Simulation summary

## monoclinic V2Fe2PbO8F2 (C2/m, monoclinic)
r2SCAN+U results
distance to the next valence band of its spin: 0.00 eV

## monoclinic CsP2AtO8 (C2/m, monoclinic)
r²SCAN results
distance to the next valence band: 0.16 eV

## hexagonal Re7B3 (P63mc, hexagonal)
r²SCAN results
interband ε2 (0.5 eV): 85
interband ε2 (0.75 eV): 87
interband ε2 (1 eV): 62
interband ε2 (1.25 eV): 42
interband ε2 (1.5 eV): 42
interband ε2 (2 eV): 30

## hexagonal SnRhTi (P63/mmc, hexagonal)
r²SCAN results
colour CIELAB (L*): 76
colour CIELAB (a*): 3
colour CIELAB (b*): 3
colour CIELAB (C*): 4

## Ba2Pd2Sn (Immm)
r²SCAN results
nearest neighbours (Pd–Sn): 2.80 Å
nearest neighbours (Ba–Pd): 3.38 Å

## orthorhombic zirconium pentatelluride (Cmcm, orthorhombic)
HSE06 results
calculated band gap with spin-orbit coupling: 0.00 eV
measured: optical gap 0.03 eV (single crystal, 3e+16 carriers per cm³, low-carrier sample A, absorption onset well above the 6 meV band gap, optical conductivity)

## LaAgZn (Imm2)
r²SCAN results
plasma frequency: 3.31 eV
rms Fermi velocity: 4.12 ×10⁵ m/s
resistivity times mean free path: 21.3 ×10⁻¹⁶ Ω m²
lowest plasma frequency: 2.49 eV
highest plasma frequency: 3.88 eV
resistivity times mean free path along best axis: 18.1 ×10⁻¹⁶ Ω m²

## Ta5NbW6 (Immm)
r²SCAN results
mean Bader charge (Ta): 0.68 e
mean Bader charge (Nb): 0.73 e
mean Bader charge (W): -0.69 e